Crystal & Space group & Case & Functional & Remark & Result \\
\hline
MgHg3Se2Te2 & Cmm2 & on the lattice of MgCd3Se2Te2 & r2SCAN & doubtful & extinction coefficient at 589 nm 1.078 \\
In₃Al₃PSb₅ & #25 & - & r2SCAN & doubtful & extinction coefficient at 589 nm 4.590; refractive index at 193 nm 0.635 \\
Ca₂IrO₄ & #64 & P = 8 GPa & PBEsol & - & extinction coefficient at 589 nm 0.031; refractive index at 193 nm 2.356; extinction coefficient at 193 nm 0.972 \\
LiZrPtGa & #216 & - & PBEsol & doubtful: two programs disagree under PBEsol & extinction coefficient at 589 nm 1.440 \\
Ru₂PO₅ & #141 & using the Fe₂PO₅ cell parameters & PBEsol & - & extinction coefficient at 589 nm 1.743; refractive index at 193 nm 2.561; extinction coefficient at 193 nm 1.247 \\
W₃MoO₁₂ & #107 & - & HSE06 & doubtful & extinction coefficient at 589 nm 0.014 \\
InGa3AsSb3 & Amm2 & on the lattice of InAl3AsSb3 & PBEsol & doubtful & extinction coefficient at 589 nm 1.839 \\
VNiGe & #187 & +4.5% shear, axes [0001] and [11̄00] & r2SCAN & doubtful: two programs disagree under PBEsol & extinction coefficient at 589 nm 2.514 \\
Hg₃PbS₂Se₂ & #35 & - & r2SCAN & doubtful: two programs disagree under PBEsol & extinction coefficient at 589 nm 0.972 \\
Ti₄Co₃IrP₄ & #215 & using the Ti₄Co₃IrAs₄ cell parameters & PBEsol & doubtful: two programs disagree under PBEsol & extinction coefficient at 589 nm 1.722 \\
TaP & #109 & (100) plane strained biaxially by +3% & PBEsol & doubtful: two programs disagree under PBEsol & extinction coefficient at 589 nm 2.528 \\
Mo₂FeB₂ & #127 & (110) plane strained biaxially by +2.4% & PBEsol & doubtful: two programs disagree under PBEsol & extinction coefficient at 589 nm 3.769; extinction coefficient at 193 nm 2.636 \\